bare Si(100)-p(2×2) with asymmetric dimers, reaction TaCl5 → TaCl4* + Cl* (dissociative adsorption), 1.18 nm² supercell by r²SCAN+rVV10 → change in the cell's outward dipole (with the products adsorbed, from the surface before the step) 0.16 e Å
β-Si$_3$N$_4$(0001) with surface group densities of 6.0 nm⁻² for NH$_2$ and 6.0 nm⁻² for NH, etch step (*N)2(*NH)SiCl + H2O(g) → (*N)2(*NH)Si(OH) + HCl(g) (H2O replacing Cl), 1.50 nm² surface cell by r²SCAN+rVV10 (remark: the saddle may be that of another motion) → change in the cell's outward dipole (at the transition state, from the surface before the step) -0.56 e Å